Simulation summary

Within HSE06, Sc2FeAg (space group P4/mmm) is found to have a theoretical bandgap of 0.00 eV.